First-principles data

Zr2SnSe6 (P-31m) by r²SCAN+D3(BJ) → C44 8.57 GPa, Poisson's ratio (Voigt–Reuss–Hill average) 0.254